| Compound | Space group | Case | Theory | Result |
|---|---|---|---|---|
| C5H4N2O2 | P2_1/m | uniaxial strain ε = -2% along [010] | SCAN+rVV10 | calculated lowest direct band-gap energy E_dir 3.173 eV |
| Al7GaP2As6 | Pm | ε_biax = -2% in the (100) plane | M06-2X | calculated energy gap 4.03 eV |